Task: estimate the DFT-r2SCAN result for tetragonal Cu2AlSnSe4 (I-42m).
Answer: DOS at E_F with SOC 0.33 per eV per atom

Q: What does DFT-r2SCAN give for tetragonal YCoC (P42/mmc)?
A: The mean atoms-in-molecules (AIM) basin volume for Y is 14.4 Å^3, the mean atoms-in-molecules (AIM) basin volume for Co is 17.3 Å^3 and the mean atoms-in-molecules (AIM) basin volume for C is 14.1 Å^3.

Task: estimate the DFT-r2SCAN result for monoclinic Mg3Rh2Ga4 (C2/m).
Answer: optical absorption per unit volume of a small spherical particle in water between 400 and 700 nm 19 μm²/μm³ and optical absorption per unit volume of a small spherical particle in water between 700 and 1350 nm 6.5 μm²/μm³

Q: What does r2SCAN+rVV10 give for orthorhombic BaLaNiTe3 (Cmcm)?
A: The energy above the ground-state hull is 105 meV/atom, the E_coh per atom is 4.57 eV atom⁻¹, the D_calc is 6.07 g/cm^3 and the energy of formation including the spin-orbit interaction is -1.418 eV atom⁻¹.

Task: estimate the DFT-r2SCAN result for tetragonal Rb3Pa2H2O5 (I4/mmm).
Answer: spin polarization of the current 100 %

Q: What does DFT-r2SCAN give for monoclinic RuSbO4 (P21/c)?
A: The C11 is 327 GPa, the C12 is 188 GPa, the C13 is 166 GPa, the C22 is 285 GPa, the C23 is 170 GPa and the C33 is 418 GPa.

Task: estimate the r2SCAN+U result for cubic AcFeO3 (Pm-3m).
Answer: calculated bandgap 2.75 eV

Q: What does r2SCAN+U give for monoclinic MgMnV2O6 (Cm)?
A: The calculated direct gap E_g^dir is 2.23 eV.

Task: estimate the DFT-r2SCAN result for orthorhombic Ca2Ag5Ga5 (Pmmm).
Answer: maximum ρλ over the transport axes 17.8 ×10⁻¹⁶ Ω m²

Q: What does DFT-r2SCAN give for tetragonal CeIrSi3 (I4mm)?
A: The magnitude of the Ce spin magnetic moment with spin-orbit coupling is 0.79 μ_B.

Task: estimate the DFT-r2SCAN result for orthorhombic Na2BeGe2O6 (Fdd2).
Answer: Be–O nearest-neighbor distance 1.63 Å, Ge–O nearest-neighbor distance 1.72 Å and Na–O nearest-neighbor distance 2.25 Å

Q: What does DFT-r2SCAN give for NaLi8NSe3 (Pm-3m)?
A: The volume per atom is 15.0 Å3/atom.